Computed values

Task: estimate the r²SCAN+rVV10 result for C₁₅H₁₄CoN₂O₄ in P1̄.
Answer: magnetic moment 0.00 Bohr magnetons per atom

Q: What does r²SCAN+SOC give for RbSnSeS2 in P-1?
A: The hole-band spin splitting is 0.00 meV, the valence-band linear Rashba/Dresselhaus spin-splitting coefficient is 0.00 eV Å, the spin splitting of the conduction band is 0.00 meV and the conduction-band spin-splitting coefficient α is 0.00 eV Å.